First-principles data

According to r2SCAN meta-GGA, Gd on a lattice site (Gd_Nb) in Nb (1 out of 32) has a DOS within ~0.4 eV of EF of 1.371 states/eV per atom, a spin polarisation near the Fermi level of 0.36 %, a M_tot per cell of 8.436 Bohr magnetons and a max. atomic spin moment ms of 7.299 Bohr magnetons.
According to r2SCAN+SOC, Al substituting for Ga in Hf2Mn3Ga in P63/mmc (1 in 6) has a DOS within ~0.4 eV of EF of 0.845 states/eV per atom.
According to DFT (PBEsol), NiSbTe(001) surface in P213 (slab thickness = 6.3 Å) has an electron work function of 4.57 eV.
According to SCAN, Y2Ag2ZrTiS8 in C2/m has a mean atomic volume of 22.7 Å³ per atom.
At the PET-OMat-S (machine-learned potential) level, IrPt4Ni5 in P4/mmm shows a Hill shear modulus of 91.08 GPa, a polycrystalline Young's modulus (Hill) of 240.2 GPa, an elastic constant C11 of 368.3 GPa, an elastic constant C12 of 142.4 GPa, an elastic constant C13 of 176.5 GPa and an elastic constant C33 of 269.6 GPa.
At the SOGGA level, the (001) surface of Cd4SnS5 in I4/mmm (13.6 Å film) (remark: doubtful: it includes the strain energy of another functional's geometry) shows a surface energy per unit area of 0.47 J/m².
At the WC level, neutral Mo on the Cu site (Mo_Cu) in Cu2MoTe4 in I-4 (pure-element reservoirs, 35-atom supercell) (remark: doubtful: it includes the strain energy of another functional's geometry) shows a formation energy E_f of 1.03 eV.
At the optPBE-vdW level, C substituting for B in Mg2BeRh5B2 in P4/mbm (1 in 8) shows a DOS within ~0.4 eV of EF of 0.347 states/eV per atom.
According to PET-OMat-S (machine-learned potential), Y2ZnSn in P21/m has a mean atomic volume of 26.0 Å³ per atom.
According to MN15-L, YMoN3 in C2/c has a strong optical absorption onset E_onset at 10 μm⁻¹ of 2.777 eV, a R at 589 nm of 26.21 %, a 589 nm refractive index of 3.098, an optical constant k at λ = 589 nm of 0.000, a 193 nm refractive index of 2.223 and an optical constant k at λ = 193 nm of 1.607.
At the DFT (PBEsol) level, Zr6C3N2 in C2/m shows a ΔEf of -1.32 eV per atom.
According to r2SCAN meta-GGA, a neutral Nb vacancy defect (Vac_Nb) in TiNbZn4 in F-43m (supercell of 24 atoms) has a DOS within ~0.4 eV of EF of 0.743 states/eV per atom.